DFT results

Calculations on the F–F complex (F_O–F_i) in baddeleyite-type HfO2 (charge -1, spin 1/2, on the O site with 3 Hf at a mean 2.08 Å, about C1 symmetry, nucleus: Hf with 7 O at 2.07 to 2.30 Å, 3.27 Å from the atom with the most spin) with DD-PBE0 on HSE06 geometries yield an atomic spin population (Voronoi partitioning) of 0.179 electrons.
Calculations on the reaction HfCp2Cl2 → Hf(C5H5)2Cl* + Cl* (HfCp2Cl2 = dichlorobis(cyclopentadienyl)hafnium) at a full inhibitor layer of bis(dimethylamino)dimethylsilane (bound by SiMe2(NMe2)2 → SiC6H17N2* + ½ H2; 1.9 per nm²), less one molecule per cell, on bare Ru(0001) (1.57 nm² cell, gas at 10 Pa) with transition-state theory on optB88-vdW//r²SCAN+rVV10 (remark: not checked against measurements; from a constrained structure, not a true saddle; the product can fall back, so it assumes a further step that takes 1 s; with estimated vibrations) yield a base-10 logarithm of the per-site net rate in s⁻¹ at 150 °C, assuming no competing reactions of -8.1, a base-10 logarithm of the per-site net rate in s⁻¹ at 250 °C, assuming no competing reactions of -8.3 and a base-10 logarithm of the per-site net rate in s⁻¹ at 350 °C, assuming no competing reactions of -9.3.
Calculations on a Cl atom (bonded to Ta; Cl-Ta 2.32 Å) of intact adsorbed TaCl5 on bare amorphous InGaZnO4 (coverage 0.86 per nm²) with r²SCAN on r²SCAN+rVV10 geometries (remark: one small patch, and a learned potential made the glass; partly dissociated, with a bond stretched by over 18%; a bond of the surface opens) yield a ground-state q_Bader(Cl) of -0.54 e, a final-state partial charge on Cl from Bader analysis, including the charge of the core hole of 0.10 e and a core-hole-induced increase in the adsorbate's Bader electron count (overestimates CT) of 0.26.
With r²SCAN+rVV10, we obtain for an unsupported ZnO(100) film (NaCl structure, Fm-3m, 4 cation layers) (clean surface) (remark: not checked against measurements) a surface stress along the 3.01 Å cell edge (tensile positive) of 4.18 N/m, a surface stress perpendicular to the 3.01 Å cell edge (tensile positive) of 4.17 N/m and a surface shear stress magnitude along the 3.01 Å cell vector of 0.00 N/m.
With r²SCAN+rVV10 on r²SCAN geometries, we obtain for an added Cu atom in a-La2O3 (most stable site in each amorphous cell, cell-averaged) (remark: not checked against measurements; a learned potential made the glass) a transition level ε(2+/+) measured from the VBM of 0.49 eV.
Calculations on gaseous Cu(OtBu) (name: (tert-butoxo)copper) with ωB97M-V//ωB97X-D3(BJ) (remark: not checked against measurements) yield a vertical ionization energy of 8.23 eV, an IE_ad of 8.03 eV, an E(neutral) − E(anion) with both at the neutral equilibrium geometry of 0.95 eV, an adiabatic electron affinity of 1.04 eV and a vertical electron detachment energy of the anion of 1.14 eV.
With PBEsol ΔSCF on r²SCAN+rVV10 geometries, we obtain for an Al atom (in C4H10AlO; bonded to O and C, and to 2 O of the surface) of the adsorbed product of the step O-H* + AlMe2(OiPr) → O-AlMe(OiPr)* + CH4 on OH-terminated α-cristobalite SiO2(101) bearing 4.9 single Si–OH groups per square nanometer (θ = 0.61 nm⁻²) (remark: its lab check passed, but had no case like this; its calibration, in a metal, may not carry over; the product may have lower forms) an Al 2p3/2 core-level binding energy (CLBE, from the surface's pre-adsorption vacuum level, aligned to one measured peak) of 79.30 eV.
With rev-vdW-DF2, we obtain for an ordered monolayer of the thiol C8H18S (R-SH → RS* + ½ H2, R = octyl) on bare Cu(100) (5.26 molecules per nm², 2 per cell) (remark: this kind of calculation missed its lab check; without the metal adatoms that real thiolates bind; such tilts were far too large) a mean chain tilt from the substrate normal of 30.5 deg.
With r²SCAN+rVV10, we obtain for AlMe3 adsorbed on Pt(111), with a quarter layer of O in fcc hollows (2×2) (coverage 0.94 per nm², reacted: split into AlC2H6 (on O and Pt) and CH3 (on O), 1 Al-C bond opened) (remark: not checked against measurements; counts from the monomer, though the vapour can be largely dimers; other products may be lower) an adsorption energy of the reacted state relative to the gas-phase molecule (negative if exothermic) of -4.02 eV.
With DFT-HSE06, we obtain for Al at an interstitial site (Al_i) in anatase (TiO2) a closest aluminum–oxygen distance, charge state +3 of 1.81 Å.
With r²SCAN + one-dimensional multiphonon theory with HSE06 coupling, we obtain for Hf replacing Al (Hf_Al) in sapphire (Al2O3) (spin magnetic moments of 0 and 1 μB in charge states +1 and 0, respectively) (remark: from an extrapolated curve; such values missed their lab check badly, and real capture can be far faster) an electron trapping cross-section at 300 K, direct multiphonon mechanism, trap charge +1 before capture of 7.2e-14 cm².
With LAK with a full core hole on r²SCAN geometries, we obtain for an O atom (of a hydroxyl; neighbours In at 2.14 Å (which has 4 O), In at 2.25 Å (6 O), In at 2.40 Å (6 O); H at 0.990 Å; 0.99 Å from the defect) at interstitial H (charge +1; as a hydroxyl; nearest metals In at 2.6 Å, In at 2.7 Å, In at 2.8 Å, Ga at 2.8 Å and In at 3.0 Å) in a-InGaZnO (In:Ga:Zn = 3:1:1) (broadening of 1 eV, energy axis shifted so the ZnO peak matches experiment) (remark: not checked against measurements; a learned potential made the glass) an O K-edge absorption cross section at the 1st of 2 peaks of 0.92 Mb and a peak absorption cross section at the oxygen K edge (2nd peak out of 2) of 1.52 Mb.
Calculations on Os replacing Si (Os_Si) in beta-Si3N4 in P63/m (total magnetic moment 2 μB for q = -4 and 1 μB for q = -5, metastable configuration at q = -4) with HISS (remark: one charge is never the lowest (negative U); an unsure charge correction; such values missed their lab check) yield an E_em for electron capture at q = -4 (vertical, if radiative) of 1.04 eV, a vertical photoionisation energy for electron release from charge state -5 of 2.57 eV, a vertical optical emission energy, defect to valence band, charge -5 before capture of 4.06 eV and a Franck-Condon photoionization energy for hole release from charge -4 of 5.59 eV.
Calculations on the aqueous conversion of [Zn(C2H5O7P2)(H2O)4]⁻ (octahedral, singlet, ligand bound by 2 phosphoryl O, protonated at alcohol O and phosphoryl O) to [Zn(C2H5O7P2)(H2O)2]⁻ (tetrahedral, singlet, ligand bound by 2 phosphoryl O, protonated at alcohol O and phosphoryl O) (balanced by liquid water; ligand, in any protonation state: 1-hydroxyethane-1,1-diphosphonate) with PBE0-D3(BJ)/SMD//B3LYP-D4 with no outer waters (remark: not checked against measurements) yield a ΔG° at 25 °C of 0.6 kJ mol⁻¹.
With PBEsol ΔSCF on r²SCAN+rVV10 geometries, we obtain for a surface Ni atom (bonded to 6 Al and 4 Ni, and to 2 C of the adsorbate; level with the adsorbate-free surface's top heavy atom) beside intact adsorbed hexafluoroacetylacetone (enol) on clean NiAl(110) (θ = 1.08 nm⁻²) (remark: its lab check passed, but had no case like this) an E_B(Ni 2p3/2) (E_F = 0, calibrated to one experimental line) of 853.21 eV and a XPS chemical shift of Ni 2p3/2 from the substrate component of 0.34 eV.
Calculations on Si-Si cleavage by aqueous HF/HCl in silicon modeled as the SiH2(SiH3)-SiH3 cluster (with 3 extra waters treated explicitly, 1 mol L⁻¹ preassembled etchant, direct pathway involving no adduct) with ωB97M-V/C-PCM//B3LYP-D4 (remark: this method missed its lab check; the change with temperature is unreliable) yield a log10 of the pseudo-first-order Eyring rate constant per bond in s⁻¹ at 80 °C and 1 mol/L preassociated etchant of -10.1.
With HSE06 (relaxed in HSE06), we obtain for substitutional F at the O site in a-InGaZnO with In:Ga:Zn = 5:1:3 (where the host O had bonds of 1.88 Å to Ga and 2.16, 2.18 and 2.23 Å to In, Fermi level at the bottom of the conduction band, with respect to 1/2 F2 and 1/2 O2) (remark: a learned potential made the glass; not checked against measurements; one site in one model) a defect formation energy, q = +1 of -1.25 eV.
Calculations on ion-pair production in the gas phase (e + IrO2F2 → IrO2F⁺ + F⁻ + e) with r²SCAN-D4//ωB97X-D3(BJ) (remark: not checked against measurements) yield a reaction threshold energy from thermochemistry at 0 K of 9.78 eV.
Calculations on a Hf atom (bonded to 6 O at 1.99 to 2.11 Å; 2.9 Å into the monoclinic HfO2(010) from the electrode's outer plane) in a stack of W(110)/m-HfO2(010)/W(110) (+5.6 O/nm²) with DFT-r2SCAN (remark: one small model of the interface) yield a q_Bader(Hf) in the ground state of 2.69 e and a change in the atom's electron count on creating its core hole, for bands within about 1 eV of the Fermi level of 0.43.
With ωB97X-D3(BJ), we obtain for gaseous ZnH(NEt2) (name: (diethylamido)hydridozinc) a Zn(center)–H(ligand) distance of 1.526 Å, a R_Zn–N of 1.824 Å and an angle subtended at Zn by H and N of 180 deg.
With r²SCAN+rVV10, we obtain for lone cadmium adatom on suspended monolayer 1H-WS2 with a tungsten monovacancy (remark: this method missed its lab check) a binding strength at the deepest site, measured from the isolated atom (positive if bound) of 2.49 eV, an energy relative to bulk Cd at its deepest site of -1.16 eV and a most favorable site energy, adatom on the perfect sheet as reference of -2.27 eV.
With DFT-HSE06, we obtain for N replacing O (N_O) in rutile SnO2 (charge +3, spin 1, about C1 symmetry, nucleus: Sn with 4 O at 1.92 to 2.07 Å and 1 N at 2.22 Å, 2.22 Å from the atom with the most spin) (remark: this charge is never the stable one; the isotropic part lacks core polarization) a smallest-magnitude ¹¹⁹Sn A-tensor principal component of -44.8 MHz, an intermediate-magnitude principal value of the ¹¹⁹Sn hyperfine tensor of -49.3 MHz and a largest-magnitude ¹¹⁹Sn A-tensor principal component of -111 MHz.
Calculations on a bilayer van der Waals heterostructure of MoSe2 on WSe2 with parallel alignment and AbA CaC stacking order (stacking listed bottom to top, anions in uppercase, layers strained to a common in-plane lattice constant) with RPA@PBEsol on r²SCAN+rVV10 geometries (remark: not checked against measurements; sensitive to the layer spacing, which this method didn't relax) yield an energy relative to AbA BcB stacking of 1.37 meV per unit cell.
Calculations on gaseous SbH2Ph⁻ (doublet, anion of: dihydrido(phenyl)antimony) with ωB97X-D3(BJ) (remark: the ion is at best metastable) yield a ZPE of 2.743 eV.
Calculations on a Ru atom (bonded to 7 C, and to 2 Al and 2 Ru of the surface) of intact adsorbed Ru(EtCp)2 on clean RuAl(110) (θ = 1.00 nm⁻²) with r²SCAN+rVV10 (remark: partly dissociated, with a bond stretched by over 18%; at best metastable, as a reacted form is lower) yield a vertical position with respect to the top non-H surface atom prior to adsorption of 2.3 Å.
Calculations on the aqueous conversion of [Cu(C2H4NO2)(H2O)4]⁺ (octahedral, doublet, ligand bound by 1 amine N and 1 carboxyl O) to [Cu(C2H4NO2)(H2O)3]⁺ (square pyramidal, doublet, ligand bound by 1 amine N and 1 carboxyl O) (balanced by liquid water; ligand, in any protonation state: glycinate) with r²SCAN-D4/SMD//B3LYP-D4 with no outer waters (remark: not checked against measurements) yield a ΔG° at 25 °C of -2.5 kJ mol⁻¹.
With DFT-r2SCAN, we obtain for O replacing N (O_N) in GaN (charge +1, C3v symmetry, local vibrational mode: the 2nd highest of 2, in a phonon gap) a KE(defect O)/KE(mode) of 0.85, a kinetic energy fraction of the mode localized on a Ga neighbor at 2.04 Å from the defect O of 0.02 and a polar angle θ of the displacement relative to c (defect O) of 1 deg.
With B2GP-PLYP-D3(BJ)//ωB97X-D3(BJ), we obtain for the gas-phase dissociative ionization e⁻ + Ru(allyl)I(CO)2 → Ru(allyl)(CO)2 + I⁺ + 2 e⁻ (remark: not checked against measurements; includes a large, rough spin-orbit shift) a reaction threshold energy from thermochemistry at 0 K of 12.56 eV.
With r²SCAN+rVV10 with HSE06 band edges + a hydrogenic model with r²SCAN's band mass, we obtain for Nb on Mo's site in 2H-MoTe2 in P63/mmc (remark: less sure for a partly filled d or f shell; this method missed its lab check) an acceptor ionization energy (0/-) of 0.08 eV and a transition level ε(0/-) measured down from the CBM of 1.11 eV.
Calculations on the etch step (*Ge)2(*SiCl)GeCl + HCl(g) → (*Ge)(*SiCl)GeCl2 + *GeH (HCl breaking the Ge-Ge back bond) on (2×1)-reconstructed Si0.5Ge0.5(100) surface with each dimer atom terminated by one chlorine atom (central Ge, starting bonds to Cl/Ge/Ge/Si = 2.16/2.44/2.45/2.47 Å, dissociation of the 2.45 Å bond, 1.22 nm² per cell) with HSE06-D3(BJ)//r²SCAN+rVV10 (remark: its k-points omit Γ, so the gap may be too wide; one random arrangement of the alloy) yield a calculated thin-slab bandgap (before the etch step, surface states included) of 1.89 eV, a highest occupied level of the slab relative to the vacuum level before reaction of -6.60 eV, a slab LUMO energy vs. vacuum before the reaction step of -4.71 eV, a calculated E_g of the thin slab at the TS, surface states included of 1.50 eV and a calculated thin-slab energy gap with the products still on the surface, taking surface states into account of 1.97 eV.
Calculations on F at the coincidence-site interface joining Ir(111) to TiN(001) (area per solute 1.02 nm², supercell with 16:11 surface cells, rotation angle 4.3°, in-plane strains in TiN of 3.6% and 0.3%) with DFT-r2SCAN (remark: not checked against measurements; an idealized interface, with no sites tried inside the TiN) yield a solute free-surface segregation energy, Ir fracture surface vs bulk Ir substitutional site (negative if favourable) of -4.34 eV.
Calculations on a Si dangling bond (backed by three Si, a model of the Pb1 centre) (charge +1; 1.4 Å into the Si from the interface; nearest its centre are Si at 0.0 Å, Si at 2.3 Å and Si at 2.3 Å) in a stack of SiO2 on Si(001) (model 2) with PBEsol on HSE06 geometries (remark: atoms' shifts narrowly missed their lab check; one small model of the interface) yield an initial-state Si 2p BE with the defect minus that without it, for one atom 4.0 Å from the defect center of 0.32 eV.